At the DFT (LDA) level, a (101)-oriented tetragonal Au5La4Ca surface in P4/mmm (thickness t = 10.8 Å) shows a WF of 3.54 eV. At the TASK level, a Va_{Ga} (q = 0) center in orthorhombic GaSc3O6 in Cmc2_1 (cell size N_atoms = 40) shows a net spin magnetisation per cell of 3 μB and a largest atomic spin magnetic moment of 0.686 μB. At the optB88-vdW level, As substituting for Ge in GeSi11 in C222 (1 in 4) (remark: doubtful: it includes the strain energy of another functional's geometry) shows an energy of substitution of 0.51 eV. At the HSE06+D3 level, monoclinic ZrBrCl in P2_1/m shows a unit-cell edge length a of 6.349 Å, a lattice parameter b of 3.379 Å, a unit cell dimension c of 6.814 Å, a crystallographic density D_x of 4.697 g/cm^3, a mean nearest-neighbour (NN) spacing of 2.650 Å and a ∠(a, c) of the conventional cell of 92.37 degrees. According to DFT (PBEsol), Cd3SnSe4 in I-42m has a lowest ω_opt(Γ) (< 0 if imaginary) of 31.99 cm-1. According to HSEsol, a Pt_{Rh} center in tetragonal RhIrY2 in P4/mmm (on 1 of 8 sublattice sites) has a DOS near E_F (about ±0.4 eV) of 0.334 states/eV per atom. At the DFT (r2SCAN) level, the (11-20) surface of HfPdNiAl in P63mc (10.4 Å film) shows a surface energy per unit area of 2.07 J/m^2. At the hybrid DFT (HSE06) level, Nb2Sn2Te3S3Se2 in Cm (remark: doubtful: it includes the strain energy of another functional's geometry) shows an enthalpy of formation of -0.50 eV per atom. According to rev-vdW-DF2, monoclinic CaSrBa2 in Cm has a DOS near E_F (about ±0.4 eV) of 1.330 states/eV per atom. According to r²SCAN+D3(BJ)-ATM, Sn substituting for In in Pt8In2P in Cmmm (1 in 6) has an energy of substitution of 0.14 eV. At the SevenNet-l3i5 (machine-learned potential) level, ZnAl in P4/mmm shows an average volume per atom of 15.9 Å^3/atom. At the hybrid DFT (HSE06) level, a Va_{Y} (q = 0) center (next to 4 Cu and 4 Pd) in tetragonal Cu2PdY3 in P4/mmm (24-atom cell, chemical potentials of the pure elements) (remark: doubtful: it includes the strain energy of another functional's geometry) shows an energy of formation of 2.27 eV. According to hybrid DFT (HSE06), the (110) surface of Fe2IrAl3 in P4/mmm (8.2 Å film) has a DOS near E_F (about ±0.2 eV) of 0.146 states/eV per atom, a spin polarization ratio near the Fermi energy of 29.79 % and a largest atomic spin magnetic moment of 2.999 μB. According to DFT (r2SCAN), the (101) surface of Mo4BSi in P4/mcc (3.7 Å film) has a WF of 4.05 eV. At the hybrid DFT (HSE06) level, a (110) film of Sc2FePt (about 11 Å thick, with Cu for the outermost Fe) (remark: doubtful) shows a DOS near E_F (about ±0.2 eV) of 0.297 states/eV per atom. According to hybrid DFT (HSE06), a (100)-oriented monoclinic AuIrTi surface in C2/m (thickness t = 4.4 Å) has a theoretical band gap of 0.00 eV. At the r²SCAN+D3(BJ) level, an As_{Se} center in rhombohedral MoTaS3Se in R3m (on 1 of 4 sublattice sites) shows a DOS near E_F (about ±0.4 eV) of 0.526 states/eV per atom. At the DFT (LDA) level, a (010)-oriented monoclinic MgCaF4 surface in C2/c (thickness t = 10.8 Å) shows a conduction band minimum below the vacuum level of 3.34 eV. According to hybrid DFT (HSE06), a (100)-cut slab of TlHBr2 (~7 Å thick, indexed on the ordered crystal's axes, outermost Br replaced by Cl) has an IP of 6.65 eV. At the hybrid DFT (HSE06) level, a (001)-oriented cubic Au12Ge surface in Im-3 (thickness t = 3.8 Å) (remark: doubtful: it includes the strain energy of another functional's geometry) shows a surface energy per unit area of 0.89 J/m^2. According to hybrid DFT (HSE06), rhombohedral CoSc7Br12 in R-3 has a theoretical maximum bandgap in the neighbourhood of the Fermi energy of 1.922 eV and a theoretical ε(lowest unoccupied) − ε(highest occupied) of 0.856 eV. According to PET-OMat-S (machine-learned potential), monoclinic Co2FeRh6Ti3 in C2/m (remark: not the ground state) has a Hill-averaged shear modulus G_H of 89.84 GPa, a Hill-averaged Young's modulus of 222.8 GPa, a Γ-point frequency of the computational cell's topmost phonon branch of 257.5 cm-1, an energy relative to the composition-weighted average of TiRh2Co and TiRh2Fe in their P4/mmm forms of 2.423 meV atom⁻¹, a Hill-averaged Poisson ratio of 0.240 and an isotropic aggregate V_P of 5.227 km/s. According to DFT (PBEsol), tetragonal AlZnTi2 in P4/mmm has a DOS near E_F (about ±0.4 eV) of 0.926 states/eV per atom. At the DFT (PBEsol) level, monoclinic Al5P4Sb in Cm (remark: without LO-TO splitting) shows a highest-frequency Γ mode without LO–TO splitting of 431 cm-1.